Simulation summary

formula; space group; functional; remark; result
Ti2WO6; C2/m; r2SCAN+U; -; "opposite-spin valence band edge below the VBM 2.22 eV; absolute difference between majority- and minority-spin CBM energies 0.45 eV"
PdCrS2; P63/mmc; r2SCAN meta-GGA; metallic, and in good metals electrons carry most of the heat; "bulk/shear modulus ratio 1.88; P-wave velocity VP 5.15 km/s; shear wave velocity 2.87 km/s; Debye sound velocity vD 3.20 km/s; Debye temperature (ΘD) 375 K; minimum phonon thermal conductivity 0.94 W/mK"
HfZr5N5; C2/m; r2SCAN meta-GGA; -; "mean Bader effective charge QB of Hf 2.17 e; mean Bader effective charge QB of Zr 1.55 e; mean Bader effective charge QB of N -1.99 e"
NaAgCdS2; P3m1; r2SCAN meta-GGA; -; "hole effective mass in the ab plane 0.45 m_0; hole effective mass along the c axis 41 m_0"
Tm6Ni2Sn; Immm; r2SCAN meta-GGA; -; "reflectance at 450 nm 48 %; reflectance at 550 nm 52 %; reflectance at 633 nm 55 %; reflectance at 650 nm 55 %"
Fr2ZnF6; Fm-3m; r2SCAN meta-GGA; -; theoretical electronic band gap 1.0 eV
Y3ZrFe8; R3m; r2SCAN meta-GGA; -; m(Zr) -1.01 μB
Co2Pt; I4/mmm; r2SCAN meta-GGA; -; "Fermi-level DOS projected onto Co 3d orbitals (per eV per Co atom) 0.81; Fermi-level DOS projected onto Pt 5d orbitals (per eV per Pt atom) 0.38"
Mg6Au5In; Immm; r2SCAN meta-GGA; -; "closest Mg–Au contact distance 2.79 Å; closest Mg–In contact distance 2.95 Å"
Mn2Pd8S; Immm; r2SCAN meta-GGA; -; magnetic moment per atom 0.0 Bohr magnetons per atom
Rb2H2Se; C2/c; r2SCAN+rVV10; -; ΔEf -0.8 eV per atom
GeBr2F10; P21/c; r2SCAN+rVV10 shifted to the HSE06 gap; -; "E_onset (direct absorption, α = 1/μm) 5.34 eV; theoretical offset of the absorption onset above the band gap 0.41 eV; E_onset (direct absorption, α = 10/μm) 6.39 eV; α at 589 nm (direct transitions only) 0.00 per μm; maximum theoretical PV efficiency for a 0.5-micrometer-thick absorber (direct absorption only) 0.0 %"
HgAuUTe3; Cmcm; r2SCAN+rVV10; -; "product of resistivity and electron mean free path along the least favourable axis 146 ×10⁻¹⁶ Ω m²; spin polarization P of the electric current -2 %"
potassium sulphamate; Pbcm; r2SCAN meta-GGA; -; "modulus of rigidity (G) 12.5 GPa; Young's modulus 32.2 GPa; Poisson's ratio 0.29; ρ 2.23 g cm⁻³; bulk modulus −V(∂P/∂V) 25.4 GPa; universal anisotropy index A^U 0.47"
RbAgSe; P-6m2; r2SCAN+rVV10; -; "mean Bader effective charge QB of Rb 0.78 e; mean Bader effective charge QB of Ag 0.13 e; mean Bader effective charge QB of Se -0.91 e"
Ba3NCl3; C2/m; r2SCAN+rVV10; -; "hole effective mass along a direction 5° from [101] 5.2 m_0; hole effective mass along a direction 12° from [10−1] 12 m_0; mh* along b 33 m_0"
BiGa2OF7; Imm2; r2SCAN meta-GGA; -; electron effective mass 0.94 m_0
Fe2Al9; P21/c; r2SCAN meta-GGA; -; "zz component of the Fe electric-field-gradient tensor in its principal axis system -1.48 ×10²¹ V/m²; (Vxx − Vyy)/Vzz at the Fe site 0.92"
Rb3NaCe2Se6; C2/m; r2SCAN+rVV10; -; occupied Se 4p band center relative to the valence band maximum -0.94 eV
Sc3Hf4; P63/m; r2SCAN meta-GGA; -; "reflectance at 450 nm 55 %; reflectance at 550 nm 55 %; reflectance at 633 nm 51 %; reflectance at 650 nm 51 %"
Hg2OI; C2/c; r2SCAN+rVV10; -; "modulus of rigidity (G) 9.1 GPa; Young's modulus 25.5 GPa; Poisson's ratio 0.40; ρ 8.98 g cm⁻³; bulk modulus −V(∂P/∂V) 34.2 GPa; universal anisotropy index A^U 3.1"
Ti8Sn2Sb; C2/m; r2SCAN meta-GGA; -; "5s orbital population per Sb atom (occupied states) 1.5; DOS-weighted average of E − EF over occupied Sb 5s states -10.54 eV; 5p orbital population per Sb atom (occupied states) 3.8; DOS-weighted average of E − EF over occupied Sb 5p states -3.92 eV"
V4GaSiC2; P-6m2; r2SCAN meta-GGA; -; ΔEf -0.6 eV per atom
PdPt4InGe; P4/mmm; r2SCAN meta-GGA; -; density of states at the Fermi energy 0.34 per eV per atom